Calculated properties

Crystal; Case; Theory; Remark; Result
dried amorphous SiO2, with strained, exposed Si and 1.4 free OH per nm²; C atom (bonded to 2 C and N) of intact adsorbed aniline, coverage 0.69 per nm²; HSE06 ΔSCF on r²SCAN+rVV10 geometries; "its lab check passed, but had no case like this; one small patch, and a learned potential made the glass; the surface is metastable, as it has a lower form"; C 1s binding energy (referenced to the vacuum level of the adsorbate-free surface, calibrated to one measured line) 292.19 eV
amorphous InGaZnO4 (cooled at 270 K/ps); "In atom (bonded to 5 O and 1 H; to 6 O without the defect; 2.35 Å from the defect) at an O vacancy holding two H (charge +2; as one H on metal and a hydroxyl; the missing O was bonded to 2 In and 1 Ga; nearest metals Ga at 1.8 Å, In at 2.4 Å, Zn at 2.9 Å, In at 3.0 Å and In at 3.7 Å)"; HSE06 on r²SCAN geometries; "such values missed their lab check, which had only other elements; a learned potential made the glass"; ¹¹⁵In quadrupolar coupling constant C_Q -340 MHz